Computed values

When Cs3Na2Ti8O18 (C2/m) is calculated with r²SCAN, the bulk modulus K is 59 GPa.
We ran HSE on As2Te3 (P-31c) and found that its calculated direct band gap is 0.79 eV. Experimentally, As2Te3 (C2/m) has a band gap of 1.0 eV (298 K).
When Mg3In2Ge3Te9 (P3m1) is calculated with r²SCAN+rVV10, the volume per atom is 30.1 Å³/atom.
When PdPt4Ag5F2 (P-3m1) is calculated with r²SCAN (remark: the magnetic order is undecided), the maximum local magnetic moment is 0.26 Bohr magnetons, the saturation magnetic polarisation Js is 0.03 T, the magnitude of the spin polarization at the Fermi level is 26 % and the E(lowest non-FM order) − E(FM) is 1 meV per magnetic atom.
We ran r²SCAN on BiAl2SbO6 (P4/m) and found that its ΔEf is -2.30 eV atom⁻¹.
When In3Ge2Te6 (R-3m) (spin-unpolarized) is calculated with r²SCAN+rVV10, the volume per atom is 29.4 Å³/atom.
We ran r²SCAN+rVV10 on AgCu4O5 (I4/m) and found that its ΔEf is -0.53 eV atom⁻¹.
We ran r²SCAN-L on MgPt (P4/mmm) and found that its calculated band gap is 0.00 eV.